{"compound": "amorphous HfOF2", "system": "reaction HfH2* + F* + H2(g) → HfH3* + HF(g) at a top Hf atom (originally bonded to 6 F), 1.39 nm² cell", "method": "HSE06-D3(BJ)//r2SCAN+rVV10", "remark": "not checked against measurements; one site of one small amorphous model", "energy change on ligand uptake [eV]": 1.26}
{"compound": "Ni solute at the CSL-matched Mo(110)‖Ru(0001) interface", "system": "one solute atom per 1.05 nm², matched at 15:16 surface cells, rotated by 24.7°, Ru strained by 3% and 0.9%", "method": "r²SCAN", "remark": "not checked against measurements; an idealized interface, with no sites tried inside the Ru", "E_seg^FS, solute from a bulk substitutional site in Mo to the Mo fracture surface (negative = binding) [eV]": -0.77}
{"compound": "TiSi2 (Strukturbericht C54), (113) twin boundary, Sn on Ti site", "system": "one solute atom per 0.72 nm², with a the shortest axis and c the longest", "method": "RPBE", "remark": "not checked against measurements; the fracture surfaces are metastable", "free-surface minus interface segregation energy per solute atom (Rice-Wang, negative = embrittling), with the most stable site on either fracture surface [eV]": -2.45}
{"compound": "Ru2Al3", "space_group": "I4/mmm", "system": "vacancy-assisted Re migration, on Al's site, paired with a vacancy of Al", "method": "r²SCAN", "remark": "this method missed its lab check", "diffusion activation energy at constant vacancy concentration [eV]": 0.91}
{"compound": "surface formed by adsorbing HCl on bare Cu2O(111) at an areal density of 9.7 nm⁻²", "system": "1.24 nm² cell", "method": "r2SCAN+rVV10", "remark": "a rebuilt layer, which a real surface needn't reach", "average Bader charge, before surface modification, on surface O atoms that receive 1 added H [e]": -1.11, "average Bader charge on surface O atoms with 1 added H, after surface modification [e]": -1.21, "pre-modification average O–Cu back-bond distance (bonds that remain unbroken) at surface O sites that bind 1 added H [Å]": 1.837, "⟨d(O–Cu)⟩ of the intact back bonds after modification for surface O bonded to 1 of the added H atoms [Å]": 1.883}
{"compound": "NbB2", "space_group": "P6/mmm", "system": "vacancy-assisted Mo migration, on Nb's site, paired with a vacancy of Nb", "method": "HSE06 on r2SCAN geometries", "remark": "not checked against measurements; a hybrid on so coarse a k-mesh is unreliable in a metal; activation energies built on it missed their lab check", "in-plane migration barrier, (001) plane [eV]": 5.64}
{"compound": "a shorted capacitor of tetragonal (P4mm) PbZr0.5Ti0.5O3 (001) between VN(001) electrodes", "system": "17 cation planes thick, ending in (Zr,Ti)O2, ordered alloy, rock-salt VN strained to fit the film, abrupt single-domain model", "method": "LDA on r2SCAN+rVV10 geometries", "remark": "the same calculation in HSE06 missed its lab check; sensitive to spin; carriers spilled into the film in r2SCAN+rVV10, so barriers and fields reflect a pinned band edge, not the interface", "Schottky barrier for electrons ΦBn (P away from the contact) [eV]": 0.35, "electron barrier height for polarization directed toward the interface [eV]": -0.29, "Φp (P pointing away from the interface) [eV]": 2.00, "hole Schottky barrier height with polarization pointing toward the interface [eV]": 2.63}
{"compound": "Ni3Al", "space_group": "Pm-3m", "system": "V_Al–P complex, P next to 12 Ni", "method": "r²SCAN", "remark": "run without spin, though r2SCAN would give the crystal moments", "P vibrational energy ħω (lowest of three modes, frozen host lattice) [meV]": 19, "intermediate ħω of the three localized P modes in a rigid host lattice [meV]": 19, "highest of the three localised-mode energies of phosphorus (frozen host) [meV]": 19}
{"compound": "InSb", "space_group": "F-43m", "system": "in shear on (111) along [-1-12], other stresses relaxed", "method": "r²SCAN", "separation of the indium–antimony neighbours most extended by the load when sheared to 0% strain [Å]": 2.840, "separation of the indium–antimony neighbours most extended by the load when sheared to 1.4% strain [Å]": 2.840, "separation of the indium–antimony neighbours most extended by the load when sheared to 3.5% strain [Å]": 2.842, "separation of the indium–antimony neighbours most extended by the load when sheared to 7% strain [Å]": 2.846, "separation of the indium–antimony neighbours most extended by the load when sheared to 10.5% strain [Å]": 2.853, "separation of the indium–antimony neighbours most extended by the load when sheared to 14% strain [Å]": 2.865}
{"compound": "acac* → CH3CCHC(CH3)O* + O* reaction on aluminum/ruthenium-terminated RuAl(110)", "system": "acac: acetylacetonate", "method": "optB88-vdW//rev-vdW-DF2", "remark": "not checked against measurements", "reaction energy with each species adsorbed separately [eV]": -0.53}
{"compound": "monoclinic HfO2", "space_group": "P21/c", "system": "Nb on Hf's site next to interstitial F, charge -2, spin 1, about C1 symmetry, nucleus: Nb with 7 O at 2.07 to 2.33 Å, part of the defect and with the most spin", "method": "PBEsol on HSE06 geometries", "remark": "transition-metal guests' couplings missed their lab check; much of the isotropic part may be the PAW potential's error; the PAW potential put a test molecule's isotropic part far off; the orbital term is left out, and may be large", "isotropic HFCC of niobium-93 [MHz]": -119}
{"compound": "rutile TiO2", "space_group": "P42/mnm", "system": "Mo on Ti's site, net spin 1 μB at charge +1 and 2 μB at charge 0", "method": "DD-r2SCAN", "remark": "depends on the cell's size; such barriers missed their lab check, and real ones can be far lower", "electron capture barrier from Marcus theory (initial charge state +1) [eV]": 0.00}
{"compound": "InP", "system": "pair made of an O dopant on a P site and an O dopant on a P site, charge 0, C2v symmetry, local vibrational mode: the highest of 5, shared by the defect's O and O", "method": "r²SCAN", "fraction of the mode's kinetic energy on the other of the two defect O atoms": 0.51, "fractional contribution of one of the defect's two oxygen atoms to the kinetic energy of the mode": 0.41, "vibration angle from a ⟨111⟩ direction for the other defect O atom [deg]": 16}
{"compound": "the reaction Ru(cymene)(chd)* + O* → Ru(cyclo[CH2CHCHCHCHCH])(cymene)* + OH* on Ru(0001) precovered with 5.0 O per nm²", "system": "1.59 nm² cell, chd: 1,3-cyclohexadiene, cymene: p-cymene", "method": "harmonic transition-state theory on optB88-vdW//rev-vdW-DF2", "remark": "the same calculation in rev-vdW-DF2 missed its lab check on clean surfaces' barriers; may be too fast, as any rise to the separated fragments isn't counted", "base-10 logarithm of the per-site forward rate constant in s⁻¹ at 200 °C and unit coverages": 1.7, "base-10 logarithm of the per-site forward rate constant in s⁻¹ at 300 °C and unit coverages": 3.8, "base-10 logarithm of the per-site forward rate constant in s⁻¹ at 400 °C and unit coverages": 5.2}
{"compound": "GaAs", "system": "pair made of a C dopant on an As site and a Te dopant on an As site, in its lowest form at each charge", "method": "HSE", "minimum principal component of the elastic dipole tensor for q = 0 (positive = expansive) [eV]": -7.5, "second-largest principal component of the elastic dipole tensor for charge state 0 (positive if the defect expands the lattice) [eV]": -7.5, "largest eigenvalue of the defect force-dipole tensor at charge 0 (positive when the defect expands the lattice) [eV]": -6.1}
{"compound": "Ge(100)-(2×1), with one H on each dimer atom", "system": "reaction Ge-H* + MgCp2 → Ge-Mg(C5H5)* + CpH (ligand exchange on a hydrogen-ended surface), 1.28 nm² cell", "method": "rev-vdW-DF2//r2SCAN+rVV10", "remark": "not checked against measurements", "forward reaction barrier from the adsorbed state [eV]": 0.93, "ETS − E(separated reactants) [eV]": 0.51, "reverse activation barrier measured from the adsorbed final state [eV]": 0.68, "overall barrier height, largest energy difference between any state and a later, higher one, counting desorption [eV]": 0.93}
{"compound": "bare rutile GeO2(110)", "system": "ordered monolayer of the sulfonic acid C18H38O3S (R-SO3H → RSO3* + H*, R = octadecyl, H* on a surface anion), 3.74 molecules per nm², 2 per cell", "method": "rev-vdW-DF2", "remark": "this kind of calculation missed its lab check; sensitive to the slab's thickness; such tilts were far too large", "average tilt of the tails away from the perpendicular to the surface [deg]": 48.5}
{"compound": "adsorbed CH2CN on Hf/N-terminated HfN(100)", "method": "optB88-vdW//rev-vdW-DF2", "remark": "the same calculation in rev-vdW-DF2 missed its lab check", "energy of formation from CH4(g), NH3(g) and H2(g) [eV]": 1.43}
{"compound": "bixbyite In2O3", "space_group": "Ia-3", "system": "Tc on In's site, on the In site with 6 O neighbours at a mean 2.18 Å, net spin 2 μB at charge +2 and 3 μB at charge +1, in a metastable form at charge +2", "method": "HISS", "remark": "such barriers missed their lab check, and real ones can be far lower", "classical electron capture barrier at charge +2 from the configuration coordinate diagram [eV]": 0.49, "electron capture barrier from Marcus theory (initial charge state +2) [eV]": 0.55}
{"compound": "bare Al(111)", "system": "reaction Cu(acac)2 → Cu(acac)* + acac* (dissociative adsorption), 1.10 nm² cell", "method": "r2SCAN+rVV10", "remark": "this method missed its lab check on barriers; a barrierless path may exist; a higher saddle may lie on the way; crowded by its periodic images; the saddle covers only a later part of the step", "Ea from the start of the path [eV]": 0.09, "ETS − E(separated reactants) [eV]": -2.71}
{"compound": "hydroxylated rutile SnO2(110) with terminal OH groups at 4.7 per nm² and bridging OH groups at 4.7 per nm²", "system": "surface O atom (bonded to H and Sn, and to In of the adsorbate; donating an H bond to O; 0.1 Å above the adsorbate-free surface's top heavy atom) beside the adsorbed product of the step O-H* + InMe3 → O-InMe2* + CH4, coverage 0.78 per nm²", "method": "HSE06 ΔSCF on r2SCAN+rVV10 geometries", "remark": "its lab check passed, but had no case like this; the product may have lower forms", "O 1s core ionization energy (relative to the vacuum level of the surface with no adsorbate, calibrated using one experimental peak) [eV]": 537.12, "binding energy offset of the oxygen 1s photoemission peak from the substrate's own peak [eV]": 1.09}
{"compound": "RuO2", "space_group": "P4_2/mnm", "system": "P hopping between interstitial positions, in the fastest direction, within the (001) plane", "method": "PBEsol + harmonic transition-state theory on rescaled r2SCAN geometries and vibrations", "remark": "not checked against measurements; run without spin, though r2SCAN would give the crystal moments; one saddle of the network is mostly a move of host atoms, with an assumed prefactor; a lower path may have been missed; most of the impurity would be trapped at vacancies, so a measured diffusivity would be lower", "base-10 logarithm of the diffusivity D (m²/s) at 100 °C": -31.2, "base-10 logarithm of the diffusivity D (m²/s) at 400 °C": -20.4, "base-10 logarithm of the diffusivity D (m²/s) at 800 °C": -15.3, "Arrhenius activation energy Ea of diffusion at 400 °C [eV]": 1.84, "log10 of the diffusion pre-exponential factor D0 (m²/s) at 400 °C": -6.7}
{"compound": "beta-Ga2O3", "system": "Br dopant on an O site, charge +1, on the O site with 3 Ga at 1.84 to 1.94 Å, atom: O with 4 Ga at 1.89 to 2.08 Å, 3.0 Å from the defect", "method": "PBEsol ΔSCF on r2SCAN geometries", "remark": "such values missed their lab check", "O 1s core-level shift relative to the same site in the perfect crystal [eV]": 0.47, "O 1s core-level binding energy shift relative to the average over O sites in the perfect crystal [eV]": 0.59}
{"compound": "Si", "system": "pair made of substitutional Ge and substitutional S, net spin 1 μB at charge +1 and 0 μB at charge 0", "method": "HISS", "remark": "such values missed their lab check", "lattice relaxation energy in charge state +1, starting from the relaxed structure of charge state 0 [eV]": 0.03, "Huang–Rhys factor for lattice relaxation after the charge-state change 0 → +1, evaluated in charge state +1": 0.85, "effective harmonic phonon energy of the q = +1 potential energy curve in the +1/0 configuration coordinate diagram [meV]": 30, "lattice relaxation energy in charge state 0, starting from the relaxed structure of charge state +1 [eV]": 0.02, "Huang–Rhys factor for lattice relaxation after the charge-state change +1 → 0, evaluated in charge state 0": 0.79, "effective harmonic phonon energy of the q = 0 potential energy curve in the +1/0 configuration coordinate diagram [meV]": 29}
{"compound": "a-Ta48Ti12N40", "system": "melt-quenched", "method": "GGA-PBEsol", "remark": "one sample is partly crystalline; a learned potential made the glass", "DOS at EF [states/(eV atom)]": 0.45}
{"compound": "gaseous Al(OEt)2", "system": "name: diethoxoaluminium", "method": "binary-encounter-Bethe (BEB) theory on G0W0 levels//ωB97X-D3(BJ)", "remark": "not checked against measurements", "kiz (Maxwellian, Te = 2 eV) [m³/s]": 5e-16, "kiz (Maxwellian, Te = 3 eV) [m³/s]": 3.8e-15, "kiz (Maxwellian, Te = 5 eV) [m³/s]": 2.4e-14, "kiz (Maxwellian, Te = 10 eV) [m³/s]": 1.3e-13}
{"compound": "the gas-phase ligand exchange MnCp2 + AlCl3 → MnCpCl + AlCpCl2", "method": "ωB97X-D3(BJ)", "Mn-Cl distance (new bond, first product) [Å]": 2.21, "Mayer bond order (MBO) of the newly formed Mn–Cl bond in the first product": 0.99, "Hirshfeld charge of Mn in the first product [e]": 0.42, "new Al–C bond length in the second product [Å]": 2.19, "Mayer bond order (MBO) of the newly formed Al–C bond in the second product": 2.18, "Hirshfeld charge on Al in the second product [e]": 0.46}
{"compound": "HfSiO4", "space_group": "I41/amd", "system": "vanadium (V, which isn't a vacancy) on Hf's site, charge +1, atom: O with 1 Si at 1.66 Å, 1 V at 1.96 Å and 1 Hf at 2.37 Å, 2.0 Å from the defect", "method": "PBEsol ΔSCF on r2SCAN geometries", "remark": "such values missed their lab check", "O 1s core-level shift relative to the perfect crystal [eV]": 0.27}
{"compound": "water-induced Hf–N bond breaking at an oxidized hafnium nitride surface under aqueous conditions (cluster model: HfF3-NHHf(OH)3)", "system": "3 further explicit waters, in pure water, hydrolysis", "method": "LC-ωPBE-D3(BJ)/SMD//B3LYP-D4", "remark": "this method missed its lab check; includes the metal's uptake of water; the metal may hold too few waters; forms with a further bridge, which can be much lower, were left out", "G_rel of the reactant complex (RC) at 25 °C, with the infinitely separated reactants set to zero [kJ/mol]": -205.4, "Gibbs energy of the activated complex for hafnium–nitrogen bond rupture minus that of the isolated reactants at 25 °C [kJ/mol]": -140.1, "relative Gibbs energy of the post-reaction complex (25 °C, separated reactants as zero) [kJ/mol]": -235.5}
{"compound": "ZrB2", "space_group": "P6/mmm", "system": "Ta hopping between interstitial positions", "method": "r²SCAN", "remark": "not checked against measurements; may not be converged with the cell's size", "solution energy at the highest saddle point, relative to bulk Ta [eV]": 14.97}
{"compound": "ordered Hf0.5Zr0.5O2", "space_group": "Pc", "system": "pair made of a Mg dopant on a Hf site and H in an interstitial position, net spin 0 μB at charge +1 and 1 μB at charge 0", "method": "r²SCAN", "remark": "one charge is never the lowest (negative U); this method missed its lab check", "(1+/0) donor level above the valence band [eV]": 0.64, "(1+/0) donor level below the conduction band [eV]": 3.83}
{"compound": "β-Si3N4(10-10) with NH2 and NH coverages of 4.5 and 4.5 nm⁻²", "system": "band of the bend of NH bonded to two Si (mixed with the antisymmetric Si-N stretch of NH bonded to two Si; 5 modes per cell) at the reacting site after the step N-H* + HfCl4 → N-HfCl3* + HCl, 1.3 nm² cell", "method": "r2SCAN+rVV10", "remark": "such values missed their lab check in r2SCAN+rVV10; the product may have lower forms", "intensity-weighted band centre (harmonic) [cm⁻¹]": 1166, "harmonic frequency with H replaced by D [cm⁻¹]": 988}